Simulation summary

* TiO2 (P42/nmc), 2 GPa: PBE (remark: without LO-TO splitting) top optical phonon 649 cm-1; vs expt.: TiO2 (rutile, P42/mnm) at ambient pressure: highest zone-centre phonon 826 cm⁻¹ (B2g, highest Raman-active mode)
* GeSn5C2 (R3m): PET-MAD-S 1.6 (machine-learned potential) (remark: without LO-TO splitting) top optical phonon 649 cm-1
* YScInN3 (Imm2), [001], [100] shear strain component = +5.4%: PBEsol (remark: without LO-TO splitting) top optical phonon 564 cm-1
* ThCr2Si2-type YIr2Si2, 3 GPa: SevenNet-0 (machine-learned potential) (remark: without LO-TO splitting) top optical phonon 432 cm-1
* FeCoPtNi (Pmmm): SevenNet-l3i5 (machine-learned potential) (remark: without LO-TO splitting) top optical phonon 256 cm-1
* CaMgFeH6 (F-43m), biaxial ε∥ = -1.5%, (110) plane: PBEsol (remark: without LO-TO splitting) top optical phonon 1823 cm-1
* Mg5ZnSe6 (P4/mmm): PBE+U+D3(BJ) (remark: without LO-TO splitting) top optical phonon 279 cm-1
* Ca3AsBr3 (Pm-3m): PBEsol (remark: without LO-TO splitting) top optical phonon 199 cm-1